(001)-oriented Ti3MoPt surface (space group Cmcm, orthorhombic), 8.8 Å thick film / r²SCAN / mean distance to the nearest neighbour 2.597 Å / distance between the film's outermost nuclei 6.570 Å / shortest distance between two atoms 2.566 Å
La5Ga2Sn (space group I4/mcm), neutral Ga-on-Sn antisite, 32-atom cell, from the pure elements / BEEF-vdW (remark: doubtful: it includes the strain energy of another functional's geometry) / defect formation energy 0.8 eV
(100)-oriented BaMgY2O5 surface (space group Immm, orthorhombic), 7.5 Å thick film / r²SCAN / calculated band gap 2.9 eV
LaRhPtAl2 (space group P4/nmm, tetragonal) / r²SCAN / density of states within about 0.4 eV of the Fermi level 0.528 states/eV per atom
TcCl3 (space group R-3m), Se substituting for Cl (site 2 of 3), 1 in 18 / optB86b-vdW / net spin moment of the cell 0.953 μB / largest spin moment on one atom 0.235 μB
(010)-oriented GaO surface (space group Immm, orthorhombic), 9.9 Å thick film / HSE / surface energy 0.5 J/m²
Ba2CuGa7 (space group Cmm2), Sn substituting for Ga (site 1 of 5), 1 in 21 / r²SCAN+SOC (remark: doubtful) / density of states within about 0.4 eV of the Fermi level 0.322 states/eV per atom
Ba2SrReO6 (space group R-3, rhombohedral), neutral Ba-site vacancy (VBa), 30 atoms/cell / GGA-PBEsol / density of states within about 0.4 eV of the Fermi level 0.325 states/eV per atom / net spin moment of the cell 0.000 μB / largest spin moment on one atom 0.000 μB
KSrSb (space group P63/mmc) / GGA-PBEsol / energy of formation -0.8 eV per atom
(110)-oriented NbAlC surface (space group P4/nmm, tetragonal), 4.4 Å thick film / GGA-PBEsol / work function 3.7 eV
GaAl7P8 (space group P3m1), neutral P vacancy (site 4 of 8), 64-atom cell / HSE / calculated gap between filled and empty levels 0.000 eV
BaFe2H6 (space group P6/mmm, hexagonal) / GGA-PBEsol / volume 10 Å³ per atom
LaAu6 (space group C2/c, monoclinic), neutral La-site vacancy (VLa), Au-rich limit, 28-atom supercell / BEEF-vdW (remark: doubtful: it includes the strain energy of another functional's geometry) / defect formation energy 0.7 eV
Mg2SiO4 (space group P-3m1), Mn substituting for Mg (site 1 of 2), 1 in 12 / HSE / calculated widest gap near the Fermi level 5.306 eV / calculated gap between filled and empty levels 5.306 eV / net spin moment of the cell 5 μB / largest spin moment on one atom 4.552 μB [measured: undoped Mg2SiO4 (forsterite, Pnma): band gap 7.8 eV]
Mg6RhAg2 (space group P-3m1, trigonal) / r²SCAN-L / density of states within about 0.4 eV of the Fermi level 0.361 states/eV per atom
Ba4PdP2 (space group I-42d, tetragonal), substitutional Cu on the Pd site (CuPd), substitution level 1/4 / r²SCAN / lattice constant a 9.764 Å / lattice constant c 9.867 Å / mean distance from the doped site to its 8 nearest neighbours 3.496 Å / change in volume per atom 0.026 %